Simulation summary

With ωB97M-V//r²SCAN+rVV10, we obtain for the reaction Si-H* + SiMe3Cl → Si-Cl* + SiHMe3 (ligand's swap with surface hydrogen) on Si(100)-(2×1) with H-Si-Si-H surface dimers (slab model with a 1.18 nm² lateral cell) (remark: not checked against measurements; the saddle covers only part of the step) an activation barrier (from the adsorbed state) of 1.63 eV, a transition-state energy (relative to the separated reactants) of 1.24 eV, a reverse barrier (from the adsorbed products) of 1.37 eV and an overall barrier (largest rise from any state to a later one, desorption included) of 1.63 eV. Calculations on the etch step (*O)2SiCl2 + HF(g) → (*O)SiCl2F + *OH (HF breaking the Si-O back bond; once the site has reacted with 1 HCl) on low-cristobalite SiO2(101) carrying 4.9 single silanol (≡Si–OH) sites per nm² (simulation box with 1.63 nm² in-plane area) with HSE06-D3(BJ)//r²SCAN+rVV10 with a ωB97M-V cluster correction (remark: r2SCAN+rVV10 missed its lab check on barriers) yield an activation barrier (from the adsorbed state) of 1.73 eV, a transition-state energy (relative to the separated reactants) of 1.13 eV and a reverse barrier of 1.13 eV.